Simulation summary

Within WC, ZnGeN2 (zinc germanium dinitride) (P63/mmc) (remark: doubtful) is found to have a density of states within about 0.2 eV of the Fermi energy of 0.253 states/eV per atom.